crystal	system	functional	remark	result
adsorbed Si₂H₆ → adsorbed SiH₃SiH₂ + adsorbed H on Ru(101̄5) bearing 2.4 Me-amd ligands per nm²	1.69 nm² cell, Me-amd: N,N'-dimethylacetamidinate	harmonic transition-state theory on optB88-vdW//rev-vdW-DF2	the same calculation in rev-vdW-DF2 missed its lab check on clean surfaces' barriers; an adsorbate has partly split; an adsorbed state may be short-lived	log10 of the backward rate constant in s⁻¹ (300 °C, per site at unit coverages) 8.2
SiH₃Cl(ads) → SiH₃(ads) + Cl(ads) on acac-precovered (1.9 nm⁻²) Ni/Si-terminated NiSi(111)	1.54 nm² cell, acac: acetylacetonate	harmonic transition-state theory on RPBE//rev-vdW-DF2	getting through the layer probably has a higher barrier	log10 of the backward rate constant in s⁻¹ (300 °C, per site at unit coverages) -0.6; log10 of the reaction probability per collision from the gas (300 °C, if the layer doesn't block it) -10.3